{"compound": "D0a TaNi₃", "system": "relaxed using the r2SCAN functional, a the shortest axis and b the longest", "method": "r2SCAN + Boltzmann transport with a constant mean free path", "remark": "this method missed its lab check; so anisotropic that a polycrystal's value can lie far from the mean", "apparent carrier density from the size of the mean Hall coefficient at 295 K [×10²² cm⁻³]": 5.50, "Hall mobility at 295 K per nm of mean free path [cm²/(V s)]": 0.840}
{"compound": "BaPtSb", "space_group": "P6̄m2, hexagonal", "system": "r2SCAN-relaxed structure", "method": "HSE06 + Boltzmann transport with a constant mean free path", "remark": "the same calculation in r2SCAN missed its lab check; without dispersion, so weakly bound layers or chains may lie too far apart; so anisotropic that a polycrystal's value can lie far from the mean", "apparent carrier density from the size of the mean Hall coefficient at 295 K [×10²² cm⁻³]": 0.897, "Hall mobility at 295 K per nm of mean free path [cm²/(V s)]": 3.72}
{"compound": "Ta2PdSe6", "space_group": "C2/m", "system": "r2SCAN structure, axes b < c < a", "method": "HSE06 + Boltzmann transport with a constant mean free path", "remark": "the same calculation in r2SCAN missed its lab check; without dispersion, so weakly bound layers or chains may lie too far apart; the mean Hall coefficient's sign depends on the scattering that is assumed; so anisotropic that a polycrystal's value can lie far from the mean; numerically unsure, as it hardly conducts in one direction", "apparent carrier density from the size of the mean Hall coefficient at 295 K [×10²² cm⁻³]": 0.0733}
{"compound": "Ta₂Se₈I", "space_group": "I422, tetragonal", "system": "r2SCAN-relaxed structure", "method": "LAK + Boltzmann transport with a constant mean free path", "remark": "the same calculation in r2SCAN missed its lab check; without dispersion, so weakly bound layers or chains may lie too far apart; the mean Hall coefficient's sign depends on the scattering that is assumed; may not be converged; so anisotropic that a polycrystal's value can lie far from the mean; numerically unsure, as it hardly conducts in one direction", "apparent carrier density from the size of the mean Hall coefficient at 295 K [×10²² cm⁻³]": 0.0582}
{"compound": "fcc NbH₂", "system": "r2SCAN-relaxed structure", "method": "r2SCAN + spin-orbit coupling + Boltzmann transport with a constant mean free path", "remark": "the same calculation in r2SCAN missed its lab check", "apparent carrier density from the size of the mean Hall coefficient at 295 K [×10²² cm⁻³]": 4.63, "Hall mobility at 295 K per nm of mean free path [cm²/(V s)]": 1.64}
{"compound": "CaPtCd", "space_group": "Pnma, orthorhombic", "system": "r2SCAN-relaxed structure, b < a < c", "method": "HSE06 + Boltzmann transport with a constant mean free path", "remark": "the same calculation in r2SCAN missed its lab check", "apparent carrier density from the size of the mean Hall coefficient at 295 K [×10²² cm⁻³]": 4.08, "Hall mobility at 295 K per nm of mean free path [cm²/(V s)]": 0.911}
{"compound": "SrZn5", "space_group": "P6/mmm", "system": "r2SCAN structure", "method": "r2SCAN + Boltzmann transport with a constant mean free path", "remark": "this method missed its lab check", "apparent carrier density from the size of the mean Hall coefficient at 295 K [×10²² cm⁻³]": 5.14, "Hall mobility at 295 K per nm of mean free path [cm²/(V s)]": 0.982}
{"compound": "ZrTiAs", "space_group": "I4/mmm", "system": "r2SCAN structure", "method": "HSE06 + Boltzmann transport with a constant mean free path", "remark": "the same calculation in r2SCAN missed its lab check; so anisotropic that a polycrystal's value can lie far from the mean", "apparent carrier density from the size of the mean Hall coefficient at 295 K [×10²² cm⁻³]": 0.733, "Hall mobility at 295 K per nm of mean free path [cm²/(V s)]": 5.21}
{"compound": "Zr5CuSb3", "space_group": "P63/mcm", "system": "r2SCAN structure", "method": "PBEsol + Boltzmann transport with a constant mean free path", "remark": "the same calculation in r2SCAN missed its lab check; so anisotropic that a polycrystal's value can lie far from the mean", "apparent carrier density from the size of the mean Hall coefficient at 295 K [×10²² cm⁻³]": 1.34, "Hall mobility at 295 K per nm of mean free path [cm²/(V s)]": 1.98}
{"compound": "ZrNi₄Zn", "space_group": "F4̄3m, cubic", "system": "r2SCAN-relaxed structure", "method": "HSE06 + Boltzmann transport with a constant mean free path", "remark": "the same calculation in r2SCAN missed its lab check", "apparent carrier density from the size of the mean Hall coefficient at 295 K [×10²² cm⁻³]": 2.97, "Hall mobility at 295 K per nm of mean free path [cm²/(V s)]": 1.29}
{"compound": "AlB2-type HfB₂", "space_group": "P6/mmm, hexagonal", "system": "r2SCAN-relaxed structure", "method": "LAK + Boltzmann transport with a constant mean free path", "remark": "the same calculation in r2SCAN missed its lab check", "apparent carrier density from the size of the mean Hall coefficient at 295 K [×10²² cm⁻³]": 0.461, "Hall mobility at 295 K per nm of mean free path [cm²/(V s)]": 6.39}
{"compound": "NaCl-type LuTe", "system": "r2SCAN-relaxed structure", "method": "HSE06 + Boltzmann transport with a constant mean free path", "remark": "the same calculation in r2SCAN missed its lab check; without dispersion, so weakly bound layers or chains may lie too far apart; the lattice has imaginary phonons at 295 K in one or more functionals", "apparent carrier density from the size of the mean Hall coefficient at 295 K [×10²² cm⁻³]": 2.39, "Hall mobility at 295 K per nm of mean free path [cm²/(V s)]": 2.28}
{"compound": "Au₂TiAl", "space_group": "Fm3̄m, cubic", "system": "r2SCAN-relaxed structure", "method": "PBEsol + Boltzmann transport with a constant mean free path", "remark": "the same calculation in r2SCAN missed its lab check; the lattice has imaginary phonons at 295 K in one or more functionals", "apparent carrier density from the size of the mean Hall coefficient at 295 K [×10²² cm⁻³]": 1.48, "Hall mobility at 295 K per nm of mean free path [cm²/(V s)]": 3.42}
{"compound": "LuRuB₄", "space_group": "Pbam, orthorhombic", "system": "r2SCAN-relaxed structure, c < a < b", "method": "PBEsol + Boltzmann transport with a constant mean free path", "remark": "the same calculation in r2SCAN missed its lab check", "apparent carrier density from the size of the mean Hall coefficient at 295 K [×10²² cm⁻³]": 0.895, "Hall mobility at 295 K per nm of mean free path [cm²/(V s)]": 2.60}
{"compound": "LuRuGe", "space_group": "Pnma", "system": "r2SCAN structure, axes b < a < c", "method": "LAK + Boltzmann transport with a constant mean free path", "remark": "the same calculation in r2SCAN missed its lab check; so anisotropic that a polycrystal's value can lie far from the mean", "apparent carrier density from the size of the mean Hall coefficient at 295 K [×10²² cm⁻³]": 1.27, "Hall mobility at 295 K per nm of mean free path [cm²/(V s)]": 3.30}
{"compound": "LiMg₂Ga", "space_group": "Fm3̄m, cubic", "system": "r2SCAN-relaxed structure", "method": "r2SCAN + Boltzmann transport with a constant mean free path", "remark": "this method missed its lab check; the bands' parts of the mean Hall coefficient nearly cancel, so unequal scattering could change even its sign", "apparent carrier density from the size of the mean Hall coefficient at 295 K [×10²² cm⁻³]": 5.02, "Hall mobility at 295 K per nm of mean free path [cm²/(V s)]": 0.517}
{"compound": "Li2La2Ge3", "space_group": "Cmcm", "system": "r2SCAN structure, axes a < c < b", "method": "PBEsol + Boltzmann transport with a constant mean free path", "remark": "the same calculation in r2SCAN missed its lab check; so anisotropic that a polycrystal's value can lie far from the mean", "apparent carrier density from the size of the mean Hall coefficient at 295 K [×10²² cm⁻³]": 1.09, "Hall mobility at 295 K per nm of mean free path [cm²/(V s)]": 0.852}
{"compound": "Sr3Ir4Sn4", "space_group": "I-43m", "system": "r2SCAN structure", "method": "HSE06 + Boltzmann transport with a constant mean free path", "remark": "the same calculation in r2SCAN missed its lab check; the mean Hall coefficient's sign depends on the scattering that is assumed", "apparent carrier density from the size of the mean Hall coefficient at 295 K [×10²² cm⁻³]": 5.42, "Hall mobility at 295 K per nm of mean free path [cm²/(V s)]": 0.390}
{"compound": "AlB2-type CaGa2", "space_group": "P6/mmm", "system": "r2SCAN structure", "method": "r2SCAN + Boltzmann transport with a constant mean free path", "remark": "this method missed its lab check; the lattice has imaginary phonons at 295 K in one or more functionals", "apparent carrier density from the size of the mean Hall coefficient at 295 K [×10²² cm⁻³]": 2.15, "Hall mobility at 295 K per nm of mean free path [cm²/(V s)]": 1.79}
{"compound": "RhGa3", "space_group": "P42/mnm", "system": "r2SCAN structure", "method": "LAK + Boltzmann transport with a constant mean free path", "remark": "the same calculation in r2SCAN missed its lab check", "apparent carrier density from the size of the mean Hall coefficient at 295 K [×10²² cm⁻³]": 1.15, "Hall mobility at 295 K per nm of mean free path [cm²/(V s)]": 0.833}
{"compound": "1T-RhTe₂", "system": "r2SCAN-relaxed structure", "method": "HSE06 + Boltzmann transport with a constant mean free path", "remark": "the same calculation in r2SCAN missed its lab check; without dispersion, so weakly bound layers or chains may lie too far apart", "apparent carrier density from the size of the mean Hall coefficient at 295 K [×10²² cm⁻³]": 2.51, "Hall mobility at 295 K per nm of mean free path [cm²/(V s)]": 1.68}
{"compound": "Mo₃CoB₃", "space_group": "Cmcm, orthorhombic", "system": "crystal structure from r²SCAN, cell edges a, b, c in order of increasing length", "method": "HSE06 + Boltzmann transport with a constant mean free path", "remark": "the same calculation in r2SCAN missed its lab check", "apparent carrier density from the size of the mean Hall coefficient at 295 K [×10²² cm⁻³]": 2.77, "Hall mobility at 295 K per nm of mean free path [cm²/(V s)]": 1.31}
{"compound": "Y₂MgGe₂", "space_group": "P4/mbm, tetragonal", "system": "r2SCAN-relaxed structure", "method": "PBEsol + Boltzmann transport with a constant mean free path", "remark": "the same calculation in r2SCAN missed its lab check", "apparent carrier density from the size of the mean Hall coefficient at 295 K [×10²² cm⁻³]": 1.37, "Hall mobility at 295 K per nm of mean free path [cm²/(V s)]": 1.44}
{"compound": "Sr₂Cu₆P₅", "space_group": "I4/mmm, tetragonal", "system": "r2SCAN-relaxed structure", "method": "r2SCAN + spin-orbit coupling + Boltzmann transport with a constant mean free path", "remark": "the same calculation in r2SCAN missed its lab check", "apparent carrier density from the size of the mean Hall coefficient at 295 K [×10²² cm⁻³]": 0.540, "Hall mobility at 295 K per nm of mean free path [cm²/(V s)]": 3.74}
{"compound": "RbTe₆", "space_group": "C2/c, monoclinic", "system": "r2SCAN-relaxed structure, b < a < c", "method": "PBEsol + Boltzmann transport with a constant mean free path", "remark": "the same calculation in r2SCAN missed its lab check; without dispersion, so weakly bound layers or chains may lie too far apart; so anisotropic that a polycrystal's value can lie far from the mean; numerically unsure, as it hardly conducts in one direction", "apparent carrier density from the size of the mean Hall coefficient at 295 K [×10²² cm⁻³]": 0.0601}
{"compound": "β-LiAl", "space_group": "Fd-3m", "system": "r2SCAN structure", "method": "LAK + Boltzmann transport with a constant mean free path", "remark": "the same calculation in r2SCAN missed its lab check; the mean Hall coefficient's sign depends on the scattering that is assumed", "apparent carrier density from the size of the mean Hall coefficient at 295 K [×10²² cm⁻³]": 5.06, "Hall mobility at 295 K per nm of mean free path [cm²/(V s)]": 0.230}
{"compound": "1T-PtTe₂", "system": "r2SCAN-relaxed structure", "method": "r2SCAN + Boltzmann transport with a constant mean free path", "remark": "this method missed its lab check; without dispersion, so weakly bound layers or chains may lie too far apart", "apparent carrier density from the size of the mean Hall coefficient at 295 K [×10²² cm⁻³]": 0.600, "Hall mobility at 295 K per nm of mean free path [cm²/(V s)]": 4.36}
{"compound": "YPt₂Si", "space_group": "Pnma, orthorhombic", "system": "crystal structure from r²SCAN, lattice constants ordered c < b < a", "method": "HSE06 + Boltzmann transport with a constant mean free path", "remark": "the same calculation in r2SCAN missed its lab check", "apparent carrier density from the size of the mean Hall coefficient at 295 K [×10²² cm⁻³]": 0.943, "Hall mobility at 295 K per nm of mean free path [cm²/(V s)]": 2.57}
{"compound": "L12 NbIr₃", "system": "r2SCAN-relaxed structure", "method": "r2SCAN + Boltzmann transport with a constant mean free path", "remark": "this method missed its lab check; the bands' parts of the mean Hall coefficient nearly cancel, so unequal scattering could change even its sign", "apparent carrier density from the size of the mean Hall coefficient at 295 K [×10²² cm⁻³]": 8.51, "Hall mobility at 295 K per nm of mean free path [cm²/(V s)]": 0.580}
{"compound": "La₂Sn₅", "space_group": "Cmmm, orthorhombic", "system": "relaxed using the r2SCAN functional, a the shortest axis and b the longest", "method": "LAK + Boltzmann transport with a constant mean free path", "remark": "the same calculation in r2SCAN missed its lab check; so anisotropic that a polycrystal's value can lie far from the mean", "apparent carrier density from the size of the mean Hall coefficient at 295 K [×10²² cm⁻³]": 1.44, "Hall mobility at 295 K per nm of mean free path [cm²/(V s)]": 1.62}
{"compound": "Zr3Ga5", "space_group": "Cmcm", "system": "r2SCAN structure, axes b < a < c", "method": "PBEsol + Boltzmann transport with a constant mean free path", "remark": "the same calculation in r2SCAN missed its lab check", "apparent carrier density from the size of the mean Hall coefficient at 295 K [×10²² cm⁻³]": 1.01, "Hall mobility at 295 K per nm of mean free path [cm²/(V s)]": 2.64}
{"compound": "B2 ScRu", "space_group": "Pm-3m", "system": "r2SCAN structure", "method": "r2SCAN + spin-orbit coupling + Boltzmann transport with a constant mean free path", "remark": "the same calculation in r2SCAN missed its lab check", "apparent carrier density from the size of the mean Hall coefficient at 295 K [×10²² cm⁻³]": 6.97, "Hall mobility at 295 K per nm of mean free path [cm²/(V s)]": 1.35}